DFT results

According to HSE06, the point defect Mn$_\text{Pt}$ in Pt$_3$Al (space group Pm-3m, no. 221) (substituted fraction x = 1/24) (remark: doubtful: it includes the strain energy of another functional's geometry) has a substitution energy of -0.8 eV.
At the PBEsol level, the point defect Al$_\text{Ga}$ (site 2 of 3) in La$_2$NiGa$_8$ (space group Cmmm, no. 65) (substituted fraction x = 1/24) shows a substitution energy of 0.3 eV.
At the HSE06 level, the point defect Bi$_\text{Hf}$ (site 3 of 3) in Hf$_5$N$_2$ (space group P-1, no. 2) (substituted fraction x = 1/20) shows a density of electronic states g(E) within roughly 0.4 eV on either side of the Fermi level of 0.388 states/eV per atom.
According to r²SCAN, Th3P4-type Np$_3$As$_4$ has a density of electronic states g(E) within roughly 0.4 eV on either side of the Fermi level of 0.720 states/eV per atom, a spin polarisation in the vicinity of the Fermi level of 71.80 % and a largest atomic spin magnetic moment of 3.189 μ_B. When Np3As4 (I-43d) is measured, the ordered moment is 1.7 μB (for Np, 0 K, Mössbauer spectroscopy).
At the r²SCAN level, Be$_2$Zn$_5$Hg$_3$Te$_{10}$ (space group Pm, no. 6) shows an electron band mass of 0.09 m0.
According to HSE06+D3, a sheet of ScSb$_3$Se$_4$Te$_2$ (space group Pm, no. 6) (thickness of 2 layers) (remark: doubtful) has an ionization energy of 4.1 eV.
According to r2SCAN+SOC, the point defect Zn$_\text{Ga}$ (q = 0) in Sc$_3$Zn$_2$Ga (space group P-3m1, no. 164) (36-atom supercell, elemental reference states) (remark: doubtful: it includes the strain energy of another functional's geometry) has a ΔE$_f$ of 0.6 eV.
According to HSE06+D3(BJ), the point defect V$_\text{Al}$ (q = 0) (site 2 of 4) in Ga$_4$Al$_4$Se$_7$S (space group P3m1, no. 156) (48-atom supercell, elemental reference states) (remark: doubtful: it includes the strain energy of another functional's geometry) has a ΔE$_f$ of 3.1 eV.
At the HSE06 level, Sn$_2$Si$_4$C$_3$Ge$_3$ (space group Pm, no. 6) (remark: doubtful) shows a density of electronic states g(E) within roughly 0.4 eV on either side of the Fermi level of 0.178 states/eV per atom.
According to LAK, TiSiO$_4$ (titanium orthosilicate) (space group P6$_3$mc, no. 186) (remark: doubtful: it includes the strain energy of another functional's geometry) has a formation energy from the elements of -3.1 eV/atom.
According to HSE06, a (100) film of CaPdAuGa$_2$ (~8 Å thick, indexed on the ordered crystal's axes) has a calculated VBM–CBM gap of 0.0 eV.
At the MACE-MPA-0 (machine-learned potential) level, BaPb$_3$Cu$_4$Te$_8$ (space group I4mm, no. 107) (remark: doubtful: the cell and its end members may not have kept one structure) shows an energy of mixing ΔE$_{mix}$ (reference states: BaCuTe$_2$ and PbCuTe$_2$, both in space group P4/nmm) of -5.278 meV atom⁻¹.